{"compound": "bare Ge(100) in the p(2×2) buckled-dimer reconstruction", "system": "surface Ge atom (bonded to 3 Ge, and to N of the adsorbate; 0.6 Å below the adsorbate-free surface's top heavy atom; one of 2 alike) beside intact adsorbed Ti(NMe2)4, adsorbate coverage of 0.78 per nm²", "method": "r²SCAN ΔSCF on r²SCAN+rVV10 geometries", "remark": "its lab check passed, but had no case like this; a 3p hole stands in for the 3d one", "EB(Ge 3d5/2) (adsorbate-free surface E_vac = 0, calibrated to one experimental line) [eV]": 33.95, "Ge 3d5/2 core-level shift with respect to the substrate line [eV]": 0.15, "ΔBE_initial(Ge 3d5/2) vs. substrate peak [eV]": 0.08, "screening component of the substrate-referenced germanium 3d5/2 binding-energy shift [eV]": 0.07}